DFT results

Within vdW-DF-cx, a substitutional hafnium impurity at the niobium site in tetragonal IrNbSr (P4/nmm) (1 of 8 replaced) is found to have a density of electronic states g(E) within roughly 0.4 eV on either side of the Fermi level of 0.821 states/eV per atom.